DFT results

At the LDA level, a (001) thin film of ZrNb₂Mo₂ (film thickness ~9 Å, plane indexed on the ordered lattice, W replacing the outermost Mo atoms) shows a work function of 4.8 eV.
According to PBEsol+DMFT, a (100) thin film of FePt₈ (~8 Å slab cut parallel to the {110} planes of the cubic parent structure) has a largest lasting moment of a d shell in the paramagnet of 2.936 μB and a largest instantaneous moment of a d shell of 3.074 μB.